Simulation summary

* InGaScAlO6 [Cm]: LDA (remark: doubtful: it includes the strain energy of another functional's geometry) energy of mixing from InGaAl2O6 and InGaSc2O6 in the Cm structure -40.25 meV/atom
* BiSbTe3, sheet: HSE06 ionization potential 5.55 eV
* CsRb3Au4 [P4/mmm]: LDA lattice constant a 5.591 Å, lattice constant c 7.871 Å
* orthorhombic nickel germanide (100), slab thickness = 8.0 Å: PBE density of states within about 0.2 eV of the Fermi level 0.560 states/eV per atom